{"compound": "1T-PtS2", "space_group": "P-3m1", "method": "HSE06+D3(BJ)", "calculated widest gap near the Fermi level [eV]": 1.170, "calculated gap between filled and empty levels [eV]": 1.170, "measured": "band gap 0.95 eV (layer-type structure)"}
{"compound": "Al7As5Sb2", "space_group": "I-4m2", "system": "neutral Sb vacancy, 28-atom cell", "method": "DFT-r2SCAN", "calculated widest gap near the Fermi level [eV]": 0.476, "calculated gap between filled and empty levels [eV]": 0.000}